Relaxed structures from a DFT study of these cases:
- C on Ga's site with added H near the interface of Al2O3 on cation-terminated In0.5Ga0.5As(001)
- C on Ga's site near the interface of Al2O3 on cation-terminated In0.5Ga0.5As(001)

They can include metastable forms and reference structures, such as a clean host or a free molecule. Learned potentials proposed many of the starting structures, and made any amorphous part.

A periodic cell (Al58As48CGa27H3In28O98, charge -1, net moment 1 μB), relaxed in r2SCAN:
263
Lattice="11.849 0 0 0 11.7451 0 0.4268 0.5867 31.418" pbc="T T T"
In 6.546 5.641 0.026
In 0.466 0.128 0.065
Ga 9.109 3.151 0.099
O 7.893 10.614 0.126
Ga 2.674 3.323 0.238
In 11.448 6.621 0.269
In 6.149 0.084 0.453
Ga 8.993 9.294 0.846
Ga 2.923 9.193 0.866
As 4.403 4.752 1.504
As 7.665 1.832 1.649
As 10.277 4.726 1.653
As 7.557 7.485 1.742
As 1.699 1.682 1.821
As 1.57 7.48 1.819
As 10.567 10.794 1.884
As 4.446 10.65 2.003
In 0.071 3.234 3.12
In 5.945 3.288 3.078
Ga 9.038 0.389 3.215
Ga 3.131 6.098 3.179
Ga 8.91 6.092 3.241
In 6.029 8.986 3.283
In 0.108 9.127 3.312
Ga 3.031 0.367 3.393
As 1.719 4.652 4.615
As 7.666 10.569 4.612
As 4.491 1.813 4.711
As 10.328 1.854 4.7
As 7.549 4.645 4.683
As 4.363 7.606 4.713
As 10.329 7.584 4.665
As 1.716 10.559 4.781
In 6.07 0.267 6.139
In 11.903 0.314 6.147
Ga 3.064 3.234 6.145
In 0.129 6.135 6.112
Ga 8.996 9.102 6.114
Ga 8.95 3.245 6.182
In 6.006 6.156 6.162
Ga 3.061 9.092 6.22
As 7.634 1.742 7.643
As 1.677 1.771 7.585
As 4.41 4.689 7.618
As 10.358 4.699 7.604
As 1.687 7.606 7.628
As 7.617 7.665 7.577
As 10.348 10.542 7.609
As 4.455 10.565 7.622
Ga 3.034 0.289 9.037
Ga 9.008 6.217 9.033
Ga 9.007 0.263 9.103
In 6.027 3.24 9.09
In 11.924 3.198 9.099
Ga 3.057 6.144 9.088
In 6.043 9.101 9.114
In 11.93 9.065 9.105
As 4.377 1.765 10.473
As 1.662 4.709 10.537
As 7.637 4.785 10.48
As 4.448 7.585 10.544
As 1.689 10.557 10.52
As 10.363 1.718 10.578
As 10.362 7.59 10.597
As 7.654 10.544 10.571
In 6.049 0.384 11.92
Ga 8.913 3.252 11.933
Ga 3.041 9.044 11.949
Ga 3.048 3.241 11.95
In 11.938 6.098 12.114
In 6.085 6.189 12.073
Ga 9.039 9.101 12.083
In 11.929 11.936 12.087
As 7.622 1.817 13.334
As 4.471 10.53 13.29
As 1.721 1.768 13.408
As 4.438 4.675 13.434
As 10.342 4.563 13.547
As 1.702 7.629 13.513
As 7.712 7.611 13.604
As 10.307 10.574 13.633
Ga 3.151 12.001 14.71
In 6.044 3.197 14.876
Ga 3.122 6.143 14.881
In 6.125 9.293 14.875
In 11.815 2.91 15.035
In 11.853 8.999 15.005
Ga 9.024 6.005 15.084
H 8.395 1.286 15.292
As 10.643 0.574 15.985
C 8.737 0.869 16.248
As 1.747 10.63 16.179
As 4.572 1.471 16.28
As 1.808 4.524 16.276
As 4.569 7.636 16.366
As 7.682 4.459 16.543
As 7.656 10.929 16.466
As 10.427 7.416 16.65
Ga 2.896 8.993 17.503
Ga 3.107 2.848 17.592
Ga 8.87 9.126 17.573
Ga 8.713 2.221 17.721
In 6.467 6.425 17.739
In 0.597 6.017 17.994
In 0.62 12.04 18.127
O 1.531 7.871 18.171
O 7.387 8.198 18.331
In 5.971 12.031 18.311
H 9.993 2.817 18.365
O 1.617 2.127 18.561
O 4.344 3.305 18.939
O 7.717 1.338 19.025
O 2.676 9.975 19.132
O 8.737 10.145 19.222
O 3.42 6.024 19.503
O 4.265 0.658 19.639
O 0.711 4.703 19.696
Al 1.199 8.682 19.685
Al 7.176 9.29 19.732
O 5.63 10.164 19.69
Al 4.623 4.83 19.75
O 6.11 5.838 19.77
O 11.413 9.355 19.82
Al 1.151 3.014 20.018
O 11.681 11.783 20.03
Al 3.943 10.728 20.154
Al 10.187 10.698 20.169
Al 4.36 2.24 20.574
O 11.987 7.161 20.574
Al 8.005 1.472 20.783
O 11.49 2.558 20.804
O 6.262 2.201 20.938
Al 3.181 6.815 20.993
O 2.379 8.333 20.986
O 2.595 2.975 21.057
O 9.595 0.545 21.15
Al 0.519 5.602 21.191
O 7.24 8.221 21.183
Al 6.244 6.718 21.338
O 4.775 4.05 21.36
Al 11.002 8.438 21.403
O 8.579 3.135 21.457
O 9.623 9.67 21.538
Al 11.442 0.91 21.664
O 3.206 10.647 21.844
Al 10.314 3.341 21.907
Al 6.712 3.706 21.9
O 2.175 5.674 21.969
O 4.614 6.945 22.003
O 7.352 11.93 21.953
O 4.296 1.254 22.2
O 10.993 4.981 22.153
O 6.972 5.451 22.346
O 1.27 0.964 22.41
Al 3.1 4.1 22.418
O 9.9 7.438 22.462
Al 8.49 8.605 22.518
O 0.378 9.143 22.53
Al 2.197 9.269 22.483
Al 5.987 1.119 22.61
Al 9.004 11.49 22.819
Al 2.886 12.133 22.846
O 10.884 11.517 23.108
O 11.025 2.375 23.231
O 6.545 2.729 23.366
Al 10.323 6.056 23.45
O 1.633 3.781 23.604
O 4.186 4.769 23.692
O 2.908 8.121 23.66
O 8.535 9.992 23.723
Al 1.073 2.102 23.8
Al 3.834 6.578 23.8
O 7.612 7.701 23.837
O 8.842 1.193 23.947
Al 11.851 10.289 23.851
Al 7.339 5.99 24.021
O 1.83 10.368 24.111
O 9.007 5.186 24.214
O 6.166 0.491 24.386
O 2.814 1.32 24.381
O 11.78 6.386 24.423
Al 7.341 1.798 24.605
Al 1.209 5.13 24.727
O 5.281 6.812 24.767
Al 10.333 1.678 24.87
Al 8.174 8.945 25.122
Al 2.425 9.003 25.12
O 12.11 1.48 25.23
Al 5.073 4.699 25.24
O 6.844 4.814 25.239
O 11.042 9.567 25.239
O 2.656 5.953 25.261
O 6.355 9.553 25.409
O 9.482 7.578 25.561
Al 8.57 4.15 25.701
Al 11.421 7.786 25.704
O 10.256 3.361 25.774
Al 3.723 1.49 25.891
Al 5.404 8.165 25.915
Al 6.088 11.24 25.852
O 4.66 3.057 25.963
O 7.843 2.538 26.074
O 1.262 8.323 26.225
O 3.744 8.775 26.246
O 9.767 0.504 26.261
O 1.051 4.319 26.306
O 4.589 11.82 26.55
O 8.603 9.707 26.712
Al 10.297 10.516 26.698
Al 0.763 1.063 26.834
O 4.56 5.378 26.918
Al 2.643 5.118 27.018
O 11.16 6.574 27.045
O 2.416 1.508 27.127
Al 11.435 3.671 27.082
Al 9.395 6.659 27.06
O 6.591 7.482 27.095
O 12.119 11.188 27.056
O 6.966 12.06 27.201
O 8.752 5.045 27.251
Al 8.481 1.283 27.357
Al 2.616 8.105 27.614
Al 4.883 3.678 27.732
O 11.568 2.077 27.865
O 1.937 6.459 27.989
Al 7.643 8.84 28.049
Al 5.621 6.34 28.143
O 3.127 3.823 28.207
O 10.837 9.462 28.208
Al 12.125 6.211 28.445
O 4.181 7.566 28.426
Al 5.433 12.117 28.354
O 4.935 2.105 28.464
O 8.832 2.667 28.536
O 6.297 4.62 28.478
O 8.882 7.467 28.475
O 6.071 9.717 28.454
Al 12.225 10.43 28.617
Al 8.041 4.222 28.719
O 11.76 4.501 28.682
O 1.972 9.537 28.696
Al 3.101 1.97 28.761
O 9.252 12.049 28.807
Al 10.567 1.424 29.221
O 3.73 11.917 29.151
Al 5.207 8.574 29.444
Al 10.01 8.484 29.462
O 8.452 9.506 29.529
O 11.449 7.193 29.674
O 11.76 11.784 29.716
O 6.205 7.126 29.754
Al 3.036 10.49 29.768
Al 8.09 11.167 29.785
O 6.537 12.041 29.826
O 1.733 2.142 29.912
Al 0.65 3.546 30.017
O 8.348 4.76 30.428
O 10.905 2.686 30.566
O 4.19 9.396 30.59
H 4.134 3.259 30.679
O 1.504 4.666 31.056
O 10.48 8.83 31.176
O 2.147 10.796 31.251

A periodic cell (Al58As48CGa27H3In28O98, charge +2), relaxed in r2SCAN:
263
Lattice="11.849 0 0 0 11.7451 0 0.4268 0.5867 31.418" pbc="T T T"
In 0.47 0.12 0.045
In 6.548 5.626 0.011
Ga 9.113 3.138 0.099
O 7.901 10.612 0.127
Ga 2.668 3.316 0.224
In 11.463 6.6 0.269
In 6.154 0.07 0.45
Ga 8.997 9.286 0.834
Ga 2.92 9.177 0.855
As 4.403 4.743 1.503
As 7.672 1.814 1.657
As 10.279 4.714 1.657
As 7.559 7.471 1.729
As 1.703 1.667 1.812
As 1.572 7.468 1.829
As 10.568 10.791 1.876
As 4.445 10.634 1.997
In 0.076 3.22 3.094
In 5.946 3.271 3.051
Ga 9.046 0.374 3.211
Ga 3.137 6.084 3.169
Ga 8.905 6.078 3.221
In 6.021 8.96 3.255
In 0.101 9.121 3.29
Ga 3.031 0.352 3.374
As 1.722 4.63 4.612
As 7.665 10.534 4.602
As 4.49 1.802 4.697
As 10.343 1.846 4.705
As 7.548 4.627 4.673
As 4.364 7.593 4.721
As 10.321 7.574 4.652
As 1.71 10.546 4.771
In 6.065 0.241 6.084
In 11.921 0.311 6.132
Ga 3.073 3.218 6.124
In 0.129 6.128 6.066
In 6.004 6.128 6.136
Ga 8.982 9.067 6.095
Ga 8.957 3.241 6.155
Ga 3.046 9.079 6.194
As 7.622 1.724 7.6
As 1.712 1.755 7.604
As 4.408 4.674 7.625
As 10.36 4.712 7.595
As 1.682 7.58 7.619
As 7.614 7.613 7.593
As 10.339 10.533 7.578
As 4.443 10.56 7.598
Ga 8.986 0.25 9.026
Ga 3.081 0.283 9.041
In 6.035 3.208 9.042
In 11.964 3.239 9.038
Ga 9.007 6.178 9.048
In 5.975 9.038 9.042
In 11.914 9.054 9.039
Ga 3.052 6.13 9.071
As 4.452 1.748 10.537
As 10.375 1.724 10.477
As 7.642 4.698 10.511
As 1.708 10.512 10.474
As 7.589 10.514 10.469
As 1.677 4.704 10.57
As 4.418 7.56 10.565
As 10.341 7.628 10.6
Ga 3.1 3.244 11.949
Ga 8.98 3.172 11.892
Ga 2.985 9.01 11.949
In 11.959 11.966 11.901
In 6.041 0.227 11.952
In 6.069 6.134 12.026
Ga 8.879 9.083 11.98
In 11.948 6.166 12.071
As 4.383 10.485 13.331
As 1.742 1.696 13.366
As 7.735 1.659 13.401
As 10.165 10.711 13.386
As 4.492 4.633 13.486
As 10.303 4.612 13.514
As 7.665 7.574 13.564
As 1.601 7.713 13.589
H 10.127 1.387 14.049
C 9.318 0.667 14.217
In 0.444 3.475 14.693
In 5.986 9.125 14.833
Ga 3.115 11.966 14.788
Ga 3.179 6.236 14.887
In 6.086 3.137 15.013
Ga 8.989 6.038 15.082
In 11.635 9.156 15.053
As 9.319 0.375 16.162
As 1.548 10.717 16.219
As 4.575 1.416 16.321
As 1.998 4.636 16.387
As 7.399 10.684 16.442
As 4.51 7.647 16.461
As 7.699 4.497 16.574
As 10.362 7.436 16.652
Ga 2.786 9.051 17.51
Ga 8.821 2.332 17.647
Ga 8.737 9.055 17.613
Ga 3.174 2.814 17.659
In 6.42 6.414 17.833
In 0.528 6.006 17.983
H 10.156 2.877 18.244
O 1.465 7.899 18.205
In 6.037 12.074 18.367
O 7.373 8.115 18.504
O 1.678 2.104 18.596
In 1.266 11.772 18.594
O 7.813 1.408 18.939
O 4.399 3.33 18.947
O 2.791 10.214 19.042
O 8.722 10.171 19.189
O 3.428 6.036 19.499
O 4.277 0.717 19.625
O 0.693 4.72 19.684
O 5.702 10.247 19.735
Al 4.616 4.835 19.806
O 6.114 5.813 19.823
Al 0.971 8.444 19.775
Al 7.207 9.309 19.832
O 11.317 9.319 19.831
Al 1.154 3.026 20.031
O 11.756 11.738 20.11
Al 10.173 10.723 20.176
Al 4.04 10.793 20.208
Al 4.395 2.265 20.618
O 11.888 7.128 20.621
Al 8.039 1.494 20.754
O 11.497 2.565 20.798
O 6.295 2.208 20.897
O 2.345 8.366 20.892
Al 3.167 6.835 20.989
O 9.621 0.555 21.101
O 2.605 2.994 21.055
Al 0.489 5.569 21.227
O 7.197 8.24 21.261
O 8.594 3.143 21.443
O 4.777 4.028 21.391
Al 6.234 6.717 21.39
Al 10.904 8.459 21.471
O 9.541 9.696 21.541
Al 11.458 0.928 21.715
O 3.225 10.639 21.828
Al 10.317 3.337 21.92
Al 6.744 3.703 21.912
O 2.152 5.683 21.942
O 7.377 11.926 21.907
O 4.59 6.949 21.997
O 4.327 1.211 22.19
O 10.961 4.982 22.179
O 1.301 0.972 22.415
Al 3.083 4.112 22.439
O 6.959 5.449 22.382
Al 2.18 9.275 22.446
O 9.85 7.45 22.5
O 0.358 9.143 22.506
Al 6.019 1.09 22.622
Al 8.438 8.614 22.584
Al 9.008 11.475 22.818
Al 2.902 12.112 22.877
O 10.884 11.496 23.081
O 11.04 2.339 23.208
O 6.561 2.702 23.352
Al 10.288 6.067 23.494
O 1.618 3.795 23.598
O 2.881 8.113 23.613
O 4.173 4.772 23.702
Al 1.105 2.101 23.821
Al 3.821 6.58 23.835
O 8.527 10.002 23.757
O 8.855 1.193 23.924
O 7.597 7.705 23.89
Al 11.855 10.292 23.856
Al 7.287 6 24.074
O 1.843 10.375 24.066
O 8.974 5.192 24.237
O 6.194 0.466 24.376
O 2.831 1.334 24.383
O 11.773 6.394 24.419
Al 7.357 1.785 24.61
Al 1.198 5.143 24.741
O 5.299 6.813 24.753
Al 10.335 1.675 24.88
Al 2.428 8.998 25.092
O 12.116 1.465 25.226
Al 5.063 4.659 25.249
Al 8.176 8.949 25.166
O 11.045 9.573 25.235
O 6.825 4.783 25.26
O 2.648 5.973 25.255
O 6.364 9.552 25.427
O 9.495 7.578 25.57
Al 8.568 4.142 25.71
Al 11.422 7.795 25.716
O 10.268 3.363 25.757
Al 3.721 1.48 25.913
Al 5.416 8.161 25.923
Al 6.091 11.234 25.86
O 4.658 3.036 25.971
O 7.858 2.525 26.075
O 1.266 8.333 26.205
O 3.748 8.766 26.209
O 9.765 0.5 26.251
O 1.06 4.315 26.307
O 4.587 11.809 26.547
O 8.613 9.705 26.741
Al 10.301 10.517 26.714
Al 0.756 1.06 26.844
O 4.556 5.365 26.911
Al 2.647 5.114 27.032
O 11.171 6.568 27.045
O 2.41 1.5 27.137
Al 11.436 3.675 27.083
Al 9.405 6.649 27.069
O 6.611 7.468 27.088
O 12.111 11.185 27.059
O 6.961 12.06 27.203
O 8.765 5.031 27.259
Al 8.482 1.267 27.36
Al 2.622 8.109 27.596
Al 4.885 3.67 27.744
O 11.561 2.08 27.863
O 1.944 6.466 27.983
Al 5.63 6.331 28.132
Al 7.657 8.823 28.072
O 3.129 3.818 28.216
O 10.849 9.446 28.213
Al 12.135 6.209 28.448
O 4.197 7.572 28.392
Al 5.436 12.114 28.363
O 4.934 2.097 28.471
O 8.849 2.65 28.546
O 6.303 4.611 28.472
O 8.893 7.452 28.487
O 6.092 9.707 28.468
Al 12.229 10.426 28.62
Al 8.047 4.207 28.722
O 11.768 4.5 28.682
O 1.979 9.536 28.682
Al 3.102 1.961 28.769
O 9.255 12.027 28.795
Al 10.548 1.432 29.215
O 3.734 11.91 29.158
Al 5.208 8.564 29.441
Al 10.026 8.47 29.472
O 8.468 9.488 29.554
O 6.2 7.109 29.749
O 11.459 7.181 29.683
O 11.755 11.787 29.711
Al 3.039 10.478 29.763
Al 8.094 11.151 29.784
O 6.545 12.036 29.83
O 1.737 2.144 29.924
Al 0.647 3.544 30.018
O 8.345 4.741 30.437
O 10.903 2.684 30.57
O 4.186 9.378 30.588
H 4.146 3.268 30.679
O 1.495 4.664 31.068
O 10.498 8.813 31.191
O 2.143 10.78 31.247

A periodic cell (Al58As48CGa27H3In28O98, charge +1, net moment 1 μB), relaxed in r2SCAN:
263
Lattice="11.849 0 0 0 11.7451 0 0.4268 0.5867 31.418" pbc="T T T"
In 6.524 5.62 0.016
In 0.469 0.107 0.055
Ga 9.097 3.126 0.104
O 7.879 10.579 0.136
Ga 2.661 3.302 0.245
In 11.43 6.586 0.269
In 6.132 0.04 0.463
Ga 2.91 9.149 0.853
Ga 8.973 9.258 0.855
As 4.387 4.721 1.526
As 7.655 1.787 1.665
As 10.262 4.694 1.67
As 1.685 1.65 1.831
As 1.55 7.445 1.831
As 7.535 7.447 1.755
As 10.552 10.76 1.89
As 4.426 10.602 2.014
In 0.05 3.193 3.128
In 5.926 3.237 3.078
Ga 9.02 0.334 3.236
Ga 8.883 6.045 3.248
Ga 3.103 6.057 3.197
In 5.996 8.931 3.292
In 0.078 9.086 3.316
Ga 3.005 0.319 3.397
As 7.634 10.497 4.648
As 4.464 1.764 4.725
As 10.313 1.808 4.727
As 1.692 4.603 4.651
As 7.525 4.591 4.699
As 10.298 7.537 4.684
As 4.335 7.559 4.75
As 1.684 10.513 4.797
In 6.021 0.198 6.144
In 0.091 6.09 6.128
Ga 8.953 9.017 6.148
In 11.887 0.271 6.167
Ga 3.044 3.176 6.167
Ga 8.922 3.192 6.193
In 5.974 6.087 6.172
Ga 3.016 9.044 6.234
As 1.675 1.708 7.643
As 7.588 1.681 7.647
As 10.322 4.648 7.642
As 7.586 7.545 7.647
As 10.307 10.495 7.618
As 4.387 4.629 7.663
As 1.648 7.557 7.664
As 4.393 10.515 7.663
Ga 3.008 0.231 9.123
Ga 8.95 0.2 9.085
In 5.999 3.156 9.111
In 11.925 3.178 9.101
Ga 3.022 6.09 9.107
Ga 8.962 6.083 9.13
In 5.956 8.993 9.093
In 11.882 9.031 9.104
As 10.344 1.659 10.549
As 7.564 10.468 10.529
As 4.385 1.71 10.586
As 7.621 4.57 10.631
As 1.648 4.663 10.593
As 4.389 7.512 10.601
As 10.315 7.56 10.616
As 1.602 10.509 10.601
Ga 3.021 3.197 12.018
Ga 2.954 8.977 11.983
Ga 8.866 8.992 12.015
In 5.979 11.934 11.986
In 11.866 0.233 12.12
Ga 9.022 3.066 12.072
In 6.021 6.058 12.078
In 11.905 6.093 12.106
As 4.355 10.433 13.368
As 7.7 1.462 13.545
As 1.643 1.783 13.506
As 4.444 4.56 13.536
As 10.066 10.555 13.535
As 10.346 4.565 13.58
As 7.621 7.513 13.57
As 1.601 7.63 13.581
C 8.801 11.791 14.574
Ga 3.051 11.96 14.745
Ga 3.098 6.139 14.937
In 6.071 9.18 14.875
In 6.046 3.038 15.031
H 9.511 0.664 15.146
In 12.013 3.257 15.13
Ga 9.02 6.038 15.064
In 11.688 9.017 15.079
As 7.68 10.924 16.04
As 1.547 10.694 16.195
As 4.481 1.406 16.358
As 4.528 7.639 16.353
As 7.609 4.548 16.524
As 1.847 4.737 16.516
As 10.36 7.409 16.704
As 10.613 1.863 16.882
Ga 2.89 9.078 17.387
Ga 8.814 9.214 17.419
Ga 3.126 2.93 17.658
In 6.421 6.518 17.774
Ga 8.808 2.976 18.102
O 1.551 8.01 18.143
In 0.606 0.429 18.157
In 6.066 0.533 18.346
In 0.53 6.197 18.313
O 7.35 8.315 18.251
O 1.707 2.146 18.638
O 7.86 1.549 18.941
O 4.412 3.361 18.939
H 9.484 3.905 19.148
O 2.802 10.078 19.061
O 8.776 10.245 19.058
O 3.405 6.042 19.503
O 4.299 0.765 19.62
Al 1.361 8.989 19.58
O 5.763 10.366 19.593
Al 7.252 9.374 19.693
O 0.757 4.654 19.775
Al 4.634 4.877 19.78
O 6.114 5.893 19.764
O 11.504 9.358 19.769
O 11.74 11.762 20.045
Al 1.189 2.991 20.098
Al 10.224 10.691 20.115
Al 4.04 10.839 20.126
O 11.852 7.005 20.456
Al 4.398 2.293 20.613
Al 8.046 1.504 20.773
O 11.493 2.534 20.811
O 6.302 2.225 20.905
O 2.319 8.355 20.924
Al 3.145 6.842 20.989
O 9.608 0.524 21.104
O 2.645 2.98 21.104
O 7.229 8.27 21.123
Al 0.499 5.556 21.258
Al 6.247 6.763 21.345
Al 11.033 8.378 21.305
O 4.806 4.068 21.37
O 9.616 9.574 21.367
O 8.598 3.124 21.514
Al 11.461 0.892 21.676
O 3.233 10.65 21.783
Al 10.331 3.323 21.945
Al 6.741 3.722 21.919
O 7.375 11.948 21.922
O 2.166 5.7 21.991
O 4.6 6.965 21.971
O 4.336 1.23 22.192
O 10.993 4.949 22.229
O 6.966 5.477 22.341
O 1.296 0.964 22.399
Al 3.103 4.123 22.448
O 9.931 7.429 22.438
Al 8.527 8.593 22.458
O 0.374 9.098 22.479
Al 2.197 9.276 22.45
Al 6.016 1.109 22.625
Al 9.011 11.526 22.811
Al 2.908 12.121 22.835
O 10.889 11.469 23.038
O 11.05 2.329 23.233
O 6.549 2.722 23.365
Al 10.3 6.075 23.485
O 1.641 3.781 23.608
O 2.918 8.125 23.616
O 8.59 9.989 23.645
O 4.205 4.777 23.698
Al 1.099 2.088 23.81
Al 3.851 6.588 23.811
O 7.638 7.72 23.784
Al 11.841 10.244 23.802
O 8.864 1.202 23.946
Al 7.282 6.027 24.04
O 1.831 10.358 24.045
O 8.974 5.207 24.226
O 6.204 0.479 24.382
O 2.833 1.304 24.373
O 11.788 6.394 24.423
Al 7.358 1.802 24.614
Al 1.215 5.142 24.73
O 5.341 6.846 24.713
Al 10.347 1.696 24.896
Al 2.439 9.004 25.084
Al 8.209 8.959 25.073
O 12.125 1.477 25.237
Al 5.079 4.631 25.24
O 6.832 4.8 25.236
O 2.668 5.972 25.244
O 11.054 9.568 25.219
O 6.393 9.56 25.379
O 9.499 7.574 25.529
Al 8.569 4.163 25.697
Al 11.438 7.79 25.696
O 10.271 3.378 25.766
Al 3.726 1.462 25.899
Al 5.433 8.18 25.892
Al 6.111 11.236 25.856
O 4.67 3.018 25.966
O 7.861 2.542 26.077
O 1.28 8.335 26.198
O 3.763 8.775 26.202
O 9.777 0.511 26.264
O 1.069 4.325 26.305
O 4.6 11.799 26.545
O 8.624 9.71 26.677
Al 10.315 10.518 26.69
Al 0.768 1.06 26.846
O 4.569 5.36 26.888
Al 2.656 5.119 27.02
O 11.17 6.584 27.038
Al 9.404 6.663 27.04
O 2.424 1.496 27.133
Al 11.449 3.678 27.083
O 6.607 7.479 27.071
O 12.122 11.184 27.053
O 8.758 5.05 27.248
O 6.974 12.064 27.205
Al 8.489 1.283 27.366
Al 2.63 8.109 27.585
Al 4.892 3.665 27.738
O 11.574 2.082 27.866
O 1.947 6.467 27.974
Al 7.658 8.846 28.02
Al 5.634 6.336 28.114
O 3.139 3.822 28.208
O 10.845 9.457 28.203
Al 12.136 6.217 28.438
O 4.198 7.565 28.385
O 6.077 9.713 28.429
Al 5.439 12.104 28.36
O 4.941 2.093 28.47
O 8.851 2.67 28.537
O 6.304 4.616 28.464
O 8.888 7.471 28.452
Al 12.234 10.423 28.612
Al 8.05 4.222 28.715
O 11.774 4.506 28.681
O 1.984 9.533 28.676
Al 3.108 1.962 28.768
O 9.253 12.052 28.816
Al 10.565 1.43 29.22
O 3.734 11.907 29.157
Al 5.215 8.566 29.422
Al 10.011 8.477 29.454
O 8.457 9.505 29.509
O 6.203 7.111 29.741
O 11.458 7.191 29.673
O 11.764 11.781 29.711
Al 3.042 10.475 29.762
Al 8.095 11.16 29.791
O 6.537 12.024 29.835
O 1.738 2.141 29.919
Al 0.648 3.542 30.02
O 8.338 4.742 30.438
O 10.903 2.682 30.571
O 4.192 9.373 30.58
H 4.133 3.243 30.696
O 1.493 4.653 31.078
O 10.453 8.791 31.186
O 2.141 10.765 31.245
